Computed values

crystal & theory & remark & result \\
\hline
Pm-3m Cu3Au(111) on P-3m1 La2O2Se(0001) & r2SCAN+rVV10 with HSE06 band edges & this method failed a lab check: a barrier's change between two metals on one substrate & electron injection barrier 1.63 eV; hole injection barrier 1.63 eV \\
TbHg(110)/InGaSb2(100) [zincblende (110)] & r2SCAN+rVV10 with HSE06 band edges & this method failed a lab check: a barrier's change between two metals on one substrate; 4f levels left out & electron injection barrier -0.11 eV; hole injection barrier 0.22 eV \\
P-3m1 CaI2(0001) on I41/amd ThCl4(100) & r2SCAN+rVV10 with HSE06 band edges & - & valence-band edge of CaI2 above that of ThCl4 2.42 eV; conduction-band edge of CaI2 above that of ThCl4 1.63 eV \\
double-layer PtTeSe & r2SCAN+rVV10 & - & normal stiffness per unit area 65.6 GPa/nm; shear stiffness Ks 62.5 GPa/nm; interlayer gap measured between outermost atom centers 2.543 angstrom \\
P42/m La2Pd2O5(100) on I41/a SrZnF4(101) & r2SCAN+rVV10 with HSE06 band edges & - & valence-band edge of La2Pd2O5 above that of SrZnF4 3.83 eV; conduction-band edge of La2Pd2O5 above that of SrZnF4 -0.96 eV \\
MoSeS/PdSe2 van der Waals heterostructure & r2SCAN+rVV10 with HSE06 band edges & this method failed a lab check: barrier for holes & valence-band edge of PdSe2 above that of MoSeS 0.290 eV \\
Pm-3m Ni3Si(100) on R3c LiNbO3(11-20) & r2SCAN+rVV10 & - & closest atomic contact across the interface 1.85 angstrom; interface dipole (ID) 0.52 eV \\
V2GaC(0001)/InGaZnO4(11-20) junction & r2SCAN+rVV10 & this method failed a lab check: work of separation & work of separation per unit area 3.31 J/m^2 \\